First-principles data

Task: estimate the r²SCAN result for Ba2Ag5In5 in Amm2.
Answer: energy width ΔE of the hyperbolic window 0.00 eV and avg. Im ε_inter for λ from 800 to 2500 nm 41

Q: What does r²SCAN give for Zr2Pt9In in P4/mmm?
A: The calculated band gap including spin-orbit coupling is 0.00 eV.

Task: estimate the r²SCAN result for Gd3RhAl3Ge2 in P-62m.
Answer: cell volume per atom 20.1 A^3/atom

Q: What does r²SCAN give for LiCu2F6 in P42/mnm?
A: The bulk elastic modulus is 87 GPa.

Q: What does r²SCAN give for ZnPdF5 in C2/c?
A: The effective mass of holes in the [101] direction is 0.30 mₑ, the effective mass of holes in the b direction is 21 mₑ and the effective mass of holes in the [10−1] direction is 27 mₑ.

Task: estimate the r²SCAN+rVV10 result for Tl2CeAg2Te4 in C2/m.
Answer: thallium 6s occupation number per atom 1.9, occupied Tl 6s band centre relative to the VBM -4.96 eV, thallium 6p occupation number per atom 1.1, silver 4d occupation number per atom 9.9, occupied Ag 4d band centre relative to the VBM -4.18 eV and cerium 5d occupation number per atom 2.2

Task: estimate the r²SCAN+rVV10 result for BP4S3Br3 in P21/m.
Answer: bulk elastic modulus 13 GPa

Q: What does r²SCAN+U give for LiFeGaF6 in P42nm?
A: The principal EFG component Vzz at the Li site is -0.062 ×10²¹ V/m², the Li-site field-gradient asymmetry parameter is 0.42, the unsigned quadrupole coupling constant (QCC) of Li is 0.060 MHz, the highest Li NQR frequency is 0.031 MHz, the principal EFG component Vzz at the Fe site is 18.9 ×10²¹ V/m² and the Fe-site field-gradient asymmetry parameter is 0.17.

Q: What does r²SCAN shifted to the HSE06 gap give for Ba2CuTi2F14 in C2/c?
A: The absorption threshold for vertical transitions at α = 1 μm⁻¹ is 5.84 eV, the calculated onset energy in excess of the band gap Eg is 0.76 eV, the absorption threshold for vertical transitions at α = 10 μm⁻¹ is 5.88 eV, the optical absorption coefficient for vertical transitions at a wavelength of 589 nm is 0.00 per μm and the photovoltaic efficiency limit of a 0.5 μm film from direct optical transitions is 0.0 %.

Q: What does r²SCAN give for Y4CoRu in C2/c?
A: The principal EFG component Vzz at the Co site is 2.19 ×10²¹ V/m², the Co-site field-gradient asymmetry parameter is 0.69, the unsigned quadrupole coupling constant (QCC) of Co is 22.2 MHz, the highest Co NQR frequency is 4.52 MHz, the principal EFG component Vzz at the Ru site is 4.90 ×10²¹ V/m² and the Ru-site field-gradient asymmetry parameter is 0.08.

Q: What does r²SCAN give for Y5Zn2In in I4/mcm?
A: The ⟨q_Bader⟩(Y) is 1.33 e, the ⟨q_Bader⟩(Zn) is -2.02 e and the ⟨q_Bader⟩(In) is -2.51 e.

Task: estimate the r²SCAN+rVV10 result for Tl2Dy2NpS6 in C2/m.
Answer: net non-4f magnetic moment 0.00 μB per formula unit

Q: What does r²SCAN give for Ca7Pd2Au2 in Imm2?
A: The Ca–Pd nearest-neighbor distance is 2.94 Å and the Ca–Au nearest-neighbor distance is 3.04 Å.

Q: What does r²SCAN give for ErAl in Pbcm?
A: The real part ε1 of the complex permittivity for 633 nm light is -3.7 and the imaginary dielectric function ε2(633 nm) is 20.

Task: estimate the r²SCAN+rVV10 result for C4H9NO3 in P212121.
Answer: nitrogen 2p occupation number per atom 3.9 and occupied N 2p band centre relative to the VBM -6.92 eV

Task: estimate the r²SCAN+rVV10 result for BiSbAs in Cm.
Answer: real part ε1 of the complex permittivity for 633 nm light 0.02 and imaginary dielectric function ε2(633 nm) 41

Q: What does r²SCAN+rVV10 give for the 121Sb Mössbauer spectrum of Ca3Al2Sb4 in C2/c?
A: The average Mössbauer isomer shift (IS) referenced to InSb is 1.23 mm/s.

Task: estimate the HSE06 result for Ag3ReI2Br6 in C2/m.
Answer: calculated energy gap for one spin direction 1.69 eV

Q: What does r²SCAN+rVV10 give for Ca3GaBi3 in Pnma?
A: The occupied Bi 6p band center relative to the Fermi level is -2.12 eV.

Task: estimate the r²SCAN result for ordered Cs0.5Rb1.5MgPb in Pm.
Answer: calculated direct gap Eg^dir 0.32 eV and calculated band gap including spin-orbit coupling 0.10 eV

Task: estimate the r²SCAN result for IrGa5 in I4/mcm.
Answer: ΔHf -0.29 eV per atom

Experimentally, DyAlO3 (Pnma) has a density of 7.702 g/cm³ (perovskite, from unit-cell volume).
Q: What does r²SCAN give for orthorhombic dysprosium orthoaluminate (remark: 4f levels left out)?
A: The energy above the convex hull is 0.0 meV/atom and the mass density is 7.78 g/cc.

Task: estimate the r²SCAN+rVV10 result for C10H10Br2Cl4CoN2 in P-1.
Answer: density-of-states mass of conduction electrons 4.6 mₑ, effective DOS Nc (T = 300 K) 2.5e+20 cm^-3, energy offset of the next same-spin conduction band 0.18 eV, energy distance to the bottom of the conduction band of opposite spin 0.02 eV, hole density-of-states effective mass 14 mₑ and effective DOS Nv (T = 300 K) 1.3e+21 cm^-3

Q: What does r²SCAN shifted to the HSE06 gap give for Ba7SiO4(BO3)3Br in P63mc?
A: The absorption threshold for vertical transitions at α = 1 μm⁻¹ is 6.12 eV, the calculated onset energy in excess of the band gap Eg is 0.10 eV, the absorption threshold for vertical transitions at α = 10 μm⁻¹ is 6.98 eV, the optical absorption coefficient for vertical transitions at a wavelength of 589 nm is 0.00 per μm and the photovoltaic efficiency limit of a 0.5 μm film from direct optical transitions is 0.0 %.